Computed values

| compound | space group | system | method | remark | result | expt. |
|---|---|---|---|---|---|---|
| V2IrC | - | thin (11-20)-oriented layer, about 7 Å thick (on the ordered crystal's own axes), with Co for the outermost Ir | DFT-PBEsol | - | near-Fermi-level density of states (DOS, window half-width ≈ 0.2 eV) 1.035 states/eV per atom; spin polarization near the Fermi level -3.34 %; largest local spin magnetic moment μ_spin 0.568 μ_B | - |
| AgZnInSe3 | Cm | (010) surface, 6.2 Å film | SevenNet-0 (machine-learned potential) | - | surface energy γ 0.25 J m-2 | - |
| Ti2VN3 (010) surface | P21/m, No. 11 | 7.4 Å film | PET-OMAD-S (machine-learned potential) | - | surface energy γ 2.76 J m-2 | - |
| tantalum disilicide (TaSi2) | P3112, No. 151 | Si-site Rh, 1 in 18 | r2SCAN+SOC | doubtful: it includes the strain energy of another functional's geometry | energy of substitution 0.84 eV | - |
| LaPt2Si2 | Fmmm, No. 69 | - | SevenNet-l3i5 (machine-learned potential) | - | Voigt–Reuss–Hill shear modulus 35.80 GPa; Hill-averaged Young's modulus 98.47 GPa; elastic stiffness coefficient c11 181.6 GPa; elastic stiffness coefficient c12 80.89 GPa; elastic stiffness coefficient c13 120.1 GPa; elastic stiffness coefficient c33 197.7 GPa | - |
| rock-salt cadmium sulfide | Fm-3m, No. 225 | - | hybrid DFT (HSE06) | - | calculated E_gap 1.23 eV | CdS (hexagonal): band gap 2.5 eV (direct, bulk) |
| Fe3PdNi6 | P21/m, No. 11 | - | DFT-PBEsol | - | separation of the closest pair of atoms 2.399 Å | - |
| Pt8PdAl2 | C2/m | - | DFT-PBEsol | - | heat of formation -0.48 eV/atom | - |
| Cu3Au-type TiPt3 | - | Ti-site Co, 1 in 8 | hybrid DFT (HSE06) | - | spin polarization near the Fermi level -1.50 %; total spin magnetic moment of the cell 3.131 μ_B; largest local spin magnetic moment μ_spin 2.632 μ_B | - |
| YCo2AlC | Cmcm | Hf substituting for Y, 1 in 6 | hybrid DFT (HSE06) | doubtful: it includes the strain energy of another functional's geometry | energy of substitution 0.15 eV | - |
| Nb5In (110) surface | P4/mmm, No. 123 | 9.6 Å film | DFT-PBEsol | - | workfunction 4.65 eV | - |
| InAl5Sb6 | Pm | - | N12-SX | - | calculated largest energy gap near the Fermi level 1.684 eV; calculated occupied-unoccupied gap 1.684 eV | - |